DFT results

Task: estimate the PET-OMat-S (machine-learned potential) result for AlTa₇ in No. 65 (remark: without LO-TO splitting).
Answer: top optical phonon 295 cm⁻¹

Q: What does r2SCAN give for Cu₂MgSiS₄ in No. 31?
A: The lowest optical phonon at the zone centre (negative if imaginary) is 61.65 cm⁻¹, the mean electronic relative permittivity is 6.020 and the long-wavelength refractive index (mean over directions) is 2.454.

Q: What does PBEsol give for Zr₂HfSiC₄ in No. 156 (remark: doubtful)?
A: The lattice thermal conductivity along the c axis at 300 K is 9.945 W/(m K).

Q: What does PET-OMat-S (machine-learned potential) give for C49 HfSi₂ (ε_biax = +1% in the (010) plane) (remark: without LO-TO splitting)?
A: The top optical phonon is 407 cm⁻¹.

Task: estimate the PET-OMat-S (machine-learned potential) result for NiCu₂SiSe₂Te₂ in No. 5.
Answer: lowest optical phonon at the zone centre (negative if imaginary) 62.43 cm⁻¹

Task: estimate the HSE12s result for L21 GaMnFe₂ in No. 225 (remark: not the ground state).
Answer: net moment 2.74 μB per atom

Q: What does r2SCAN+SOC give for HfMoN2 in P-6?
A: The energy of formation is -1.17 eV per atom.

Task: estimate the PBEsol result for Cu₂Nb in No. 191.
Answer: bulk modulus 185 GPa